Computed values

When the tetragonal Mg4Rh3Cu(100) surface (I4/mmm) (outermost layer Mg4Rh3Cu, subsurface Mg4Rh3Cu) is calculated with r²SCAN, the direction-averaged surface stress (tensile positive) is 1.3 N/m.